DFT results

According to r²SCAN, Sr2AuO2Cl [No. 166] (lattice fixed to that of Sr2AuO2Br) has a mean NN distance of 2.358 Å and a ⟨d⟩ from the Cl site to its 18 NNs of 3.660 Å.
According to r²SCAN, Pd3Zn [No. 47] has a mean NN distance of 2.696 Å, an a-axis length of 2.798 Å, a b-axis lattice constant of 3.694 Å, a cell length c of 5.622 Å and a ⟨d⟩ from the Pd site to its 12 NNs of 2.748 Å.